Calculated properties

FrNa$_{2}$TaSe$_{4}$ (I$\bar{4}$2m) by r²SCAN+rVV10 → electron band mass 1.10 mₑ
ordered InBr$_{0.6}$Cl$_{0.4}$ (C2/m) by r²SCAN+rVV10 → electron band mass 0.19 mₑ
Na2NbBr6 (R-3) by r²SCAN+rVV10 → electron band mass 3.00 mₑ
BaIrV$_{2}$O$_{8}$ (P$\bar{3}$) by r²SCAN → electron band mass 12.00 mₑ
half-Heusler ScPdSb (F$\bar{4}$3m) by r²SCAN → electron band mass 0.75 mₑ
CoHC$_{5}$O$_{4}$ (C2/m) by r²SCAN → electron band mass 1.50 mₑ
Ti$_{2}$FePtSb$_{2}$ (I$\bar{4}$2d) by r²SCAN → electron band mass 0.80 mₑ
Ti2I2BrCl (Pmn21) by r²SCAN+U+rVV10 → electron band mass 10.00 mₑ